{"formula": "an O vacancy with added H near the interface of SiO2 on relaxed Si0.5Ge0.5(001)", "case": "0.0 Å into the amorphous SiO2 from interface 1", "xc": "TASK", "remark": "one site in one model; a metastable level in HSE06; the same calculation in HSE06 missed its lab check", "+1/0 trap level above the Si0.5Ge0.5 valence band edge [eV]": 0.38}